DFT results

Na2NiAlF7 (Imma) by DFT-r2SCAN -> net magnetic moment μ 0.2 Bohr magnetons per atom [measured: saturation moment per atom = 0.00755 μB (spontaneous moment, extrapolated to 0 K, magnetisation)]